Simulation summary

Q: What does r²SCAN give for an O atom (bonded to 1 Ga and 3 Zn; 3.74 Å from the defect) at interstitial H (charge -1; as a hydroxyl; nearest metals Zn at 2.4 Å, Ga at 2.6 Å, Zn at 2.6 Å, Ga at 2.6 Å and Zn at 3.0 Å) in amorphous Ga-Zn oxide (Ga:Zn = 1:2) (remark: such values missed their lab check; a learned potential made the glass; metals trap two of the electrons, and in HSE06 such forms are almost never as stable as charge +1)?
A: The quadrupole coupling C_Q of ¹⁷O is 2.22 MHz and the field-gradient asymmetry η is 0.67.

Task: estimate the RPBE molecular dynamics result for one impact of a neutral 15 eV Ar atom on unsupported ML h-BN (incident along the normal, aimed at a point 0.1 Å from the highest B atom, on a line that passes 0.10 Å from B at the top and 1.38 Å from N at the top, slab at 0 K) (remark: not checked against measurements; one trajectory, not a mean).
Answer: kinetic energy of the reflected Ar 1.10 eV and share of its energy that the reflected Ar keeps 7.3 %